Simulation summary

HSE06 predicts that orthorhombic Fr2AgBiBr3Cl3 [Fmm2] (remark: doubtful: it includes the strain energy of another functional's geometry) has a ΔH_mix relative to Fr2AgBiCl6 (Fm-3m) and Fr2AgBiBr6 (Fm-3m) of 4.114 meV atom⁻¹.
r2SCAN gives Fr2AgBiBr2Cl4 [I4/mmm] (remark: doubtful: the cell and its end members may not have kept one structure) a ΔH_mix relative to Fr2AgBiCl6 (Fm-3m) and Fr2AgBiBr6 (Fm-3m) of 4.748 meV atom⁻¹.